Simulation summary

Calculations on the band of the bend of OH bonded to Si (mixed with the Si-O stretch of O bonded to Hf and Si; Si-O stretch of OH bonded to Si; the higher in wavenumber of 2 such; one mode per cell) at the reacting site after the step O-H* + (O)2Hf(C5H5)(NMe2)* → (O)3Hf(C5H5)* + HNMe2 (earlier: HfCp(NMe2)3 binds at O-H and loses NMe2 as HNMe2, then the grafted group loses NMe2 as HNMe2 to another O-H) on amorphous SiO2 with 4.1 OH per nm² (1.5 nm² cell) with r2SCAN+rVV10 (remark: one small patch, and a learned potential made the glass; the product may have lower forms) yield a contribution of the assigned motion to the band of 26 %.